First-principles data

formula & system & method & remark & result \\
\hline
Co_4 on Si(111) terminated with 1 ML CH3, counted as one CH3 per top Si atom & best structure from the search, no reaction with the substrate & r2SCAN+rVV10 & this method missed its lab check; may include a change of the surface itself; an atom lies within the surface; the lowest form lies wholly beneath the top layer; its magnetic state differs between methods; the flat form isn't level; the reference is hcp Co, though this method puts fcc lower & E/atom above the bulk metal 1.08 eV \\
cluster of 2 Nb atoms on freestanding single-layer MoS2 with one S vacancy per 16 top-layer S sites & best structure from the search, no reaction with the substrate & PBEsol & the same calculation in r2SCAN+rVV10 missed its lab check; rests on an intact structure that is metastable against reacting with the surface; the flat form isn't level & E/atom above the bulk metal 1.74 eV \\
a 3-atom Co cluster on bare Si0.5Ge0.5(100), with buckled dimers (p(2×2)) & lowest form found, including any reaction with the surface & r2SCAN+rVV10 & this method missed its lab check; an atom lies within the surface; it reacts with the surface, and a lower structure may well be missing; the reference is hcp Co, though this method puts fcc lower & E/atom above the bulk metal 0.74 eV \\
a 2-atom Pd cluster on θ-TaN(0001), with a full layer of NH in the places of the next N & lowest form found, unreacted with the surface & RPBE & the same calculation in r2SCAN+rVV10 missed its lab check; rests on an intact structure that is metastable against reacting with the surface; this method wrongly makes the bulk metal magnetic; the flat form may be barely stable, or a saddle; an idealized termination; the flat form isn't level & E/atom above the bulk metal 2.31 eV \\
Pd5 cluster on Al(111) & best structure from the search, no reaction with the substrate & RPBE & the same calculation in r2SCAN+rVV10 missed its lab check; a larger cell may hold a lower, longer shape; rests on an intact structure that is metastable against reacting with the surface; this method wrongly makes the bulk metal magnetic & E/atom above the bulk metal -0.70 eV \\
2-atom Ru cluster on bare C54-TiSi2(001) & lowest-energy motif found, surface reactions not excluded & r2SCAN+rVV10 & this method missed its lab check; it reacts with the surface, and a lower structure may well be missing; the thin slab distorts; the surface is metastable, as it has a lower form & E/atom above the bulk metal -1.44 eV; average energy per atom needed to remove all atoms of the cluster from the surface to vacuum as free atoms 8.11 eV \\
monolayer WS2 with an adsorbed Nb_5 cluster & best structure from the search, no reaction with the substrate & r2SCAN+rVV10 & this method missed its lab check & E/atom above the bulk metal 2.53 eV; average energy per atom needed to remove all atoms of the cluster from the surface to vacuum as free atoms 4.23 eV; fragmentation energy into adsorbed clusters of 3 and 2 atoms 3.73 eV \\
5-atom Nb cluster on bare β-Si3N4(0001) & best structure from the search, no reaction with the substrate & rev-vdW-DF2 & the same calculation in r2SCAN+rVV10 missed its lab check; an atom lies within the surface; a cluster reacted with the surface in this method; the surface is metastable, as it has a lower form; the flat form isn't level & E/atom above the bulk metal 0.27 eV \\
a 6-atom Pd cluster on monolayer MoTe2 & lowest form found, unreacted with the surface & r2SCAN+rVV10 & this method missed its lab check; this method wrongly makes the bulk metal magnetic & E/atom above the bulk metal 1.34 eV \\
4-atom palladium cluster adsorbed on the α-cristobalite SiO2(101) surface bearing 2.4 trimethylsiloxy and 2.4 OH groups per nm² & best structure from the search, no reaction with the substrate & PBEsol & the same calculation in r2SCAN+rVV10 missed its lab check; may include a change of the surface itself; an atom lies within the surface & E/atom above the bulk metal 2.03 eV; average energy per atom needed to remove all atoms of the cluster from the surface to vacuum as free atoms 2.41 eV \\
a 2-atom Co cluster on TiN(111), with a full layer of O in the places of the next N, and H on one O in three & lowest form found, unreacted with the surface & r2SCAN+rVV10 & this method missed its lab check; rests on an intact structure that is metastable against reacting with the surface; an idealized termination; the reference is hcp Co, though this method puts fcc lower & E/atom above the bulk metal 2.73 eV \\